DFT results

GePdPtSi [Pmn2<sub>1</sub>] was studied in PET-MAD-S 1.6 (machine-learned potential) (remark: without LO-TO splitting), where its top zone-centre optical mode equals 375 cm-1. Within DFT-PBEsol, a (100) slab of In<sub>2</sub>STe [Pmn2<sub>1</sub>] (8.4 Å film) is found to have a mean nearest-neighbour distance of 2.655 Å, a distance between the top and bottom atomic planes of the slab of 7.939 Å and a shortest interatomic distance of 2.492 Å.